Computed values

Calculations on a gain peak (mostly the antisymmetric deformation of CH3 bonded to Ru and Si) in the infrared difference spectrum (after less before, reacting groups only, field normal to the surface, 20 cm-1 line width) of the step SiHMe3 → SiMe3* + H* on pristine Ru(0001) slab (in-plane cell area of 1.0 nm²) with r2SCAN+rVV10 (remark: such values missed their lab check in r2SCAN+rVV10; the product may have lower forms) yield a harmonic frequency of 1336 1/cm. With r2SCAN+rVV10, we obtain for the band of the symmetric N-H stretch of NH2 bonded to two Hf (one mode per cell) at the reacting site before the step N-H* + SiMe3(NMe2) → N-SiMe3* + HNMe2 on aminated monoclinic HfO₂(001) with 3.8 bridging NH₂ and 3.8 bridging OH per nm² (in-plane cell area of 1.1 nm²) (remark: such values missed their lab check in r2SCAN+rVV10) a harmonic frequency of 3474 1/cm, a Morse-corrected vibrational frequency of 3316 1/cm and a harmonic wavenumber after deuteration (H → D) of 2512 1/cm. With HSE06 at r2SCAN's lattice, we obtain for Mg_Ga–Beᵢ in GaN (charge +1, Cs symmetry, local vibrational mode: the 2nd highest of 8) a harmonic vibrational frequency of 818 1/cm. With r2SCAN+rVV10, we obtain for the band of the torsion of OH bonded to Ta (the lower in wavenumber of 2 such; one mode per cell) at the reacting site before the step Ta-O-H* + HfCl4 → Ta-O-HfCl3* + HCl (earlier: TaCl5 binds at O-H and loses Cl as HCl, then H2O replaces the grafted group's Cl with OH, releasing HCl (four times)) on α-cristobalite SiO2(101) with 4.9 single silanols per nm² (1.6 nm² cell) (remark: such values missed their lab check in r2SCAN+rVV10; less sure, as it couples to atoms that were held) a harmonic frequency of 451 1/cm and a harmonic wavenumber after deuteration (H → D) of 341 1/cm. Calculations on O_Se–V_Se in 2H-WSe₂ (2H polytype, at the measured lattice, charge 0, C3v symmetry, local vibrational mode: the highest of 2) with HSE06 yield a harmonic vibrational frequency of 581 1/cm. With r2SCAN+rVV10, we obtain for the band of the bend of CH bonded to two C and Ru (mixed with the C-C stretch of CH bonded to two C and Ru; the 2nd highest in wavenumber of 5 such; 2 modes per cell) at the reacting site after the step O-H* + Ru(EtCp)2 → O-Ru(EtCp)* + EtCpH on OH-terminated α-Al₂O₃(0001) with 15.3 bridging OH nm⁻² (in-plane cell area of 1.4 nm²) (remark: such values missed their lab check in r2SCAN+rVV10; the product may have lower forms) an intensity-weighted harmonic frequency ΣI_iω_i/ΣI_i of 1215 1/cm. With HSE06 at r2SCAN's lattice, we obtain for a vacancy of Si next to interstitial H in 3C-SiC [F-43m] (3C polytype, charge -1, C3v symmetry, local vibrational mode: the 2nd highest of 2, a bend or wag of H across its bond to C, 2-fold degenerate) a harmonic vibrational frequency of 1032 1/cm. Calculations on the band of the rock of CH3 bonded to N (the 2nd highest in wavenumber of 4 such; 3 modes per cell) at the reacting site after the step C-H* + Hf(NMe2)4 → C-Hf(NMe2)3* + HNMe2 on hydrogen-terminated diamond (111) surface with one H on each surface C (in-plane cell area of 0.9 nm²) with GGA-PBEsol (remark: the product may have lower forms) yield an intensity-weighted harmonic frequency ΣI_iω_i/ΣI_i of 1099 1/cm.